{"formula": "BeO", "sg": "P42/mnm", "case": "+2.4% (100) biaxial strain", "xc": "PBEsol+D3(BJ)", "energy relative to the unstrained structure [meV/atom]": 10.30, "direction-averaged in-plane stress σ_ip (positive for tension) [GPa]": 9.732}
{"formula": "cubic Na3Sb", "case": "+1.5% (001) biaxial strain", "xc": "PET-MAD-S 1.6 (machine-learned potential)", "energy relative to the unstrained structure [meV/atom]": 0.442, "direction-averaged in-plane stress σ_ip (positive for tension) [GPa]": 0.196}